Calculated properties

We ran DFT-r2SCAN on hexagonal Pt2CaB(20-21) in P6222 and found that its surface formation energy is 1.4 J/m^2.
When monoclinic V5Se8 in C2/m is calculated with PBEsol+DMFT at 600 K with a fixed double counting, paramagnetic, the paramagnetic DMFT band gap is 0.0 eV, the largest DMFT instantaneous local moment m_inst along the spin quantisation axis is 2.60 μB and the largest persistent on-site moment along one axis in the paramagnetic DMFT solution is 2.20 μB.
We ran DFT-HSE06 on tetragonal AlZn2CuTe4 in I-42m and found that its calculated smallest direct gap is 2.26 eV.
When tetragonal GaZn2Ti5 in I4/mmm is calculated with DFT-r2SCAN, the formation energy from the elements is -0.3 eV per atom.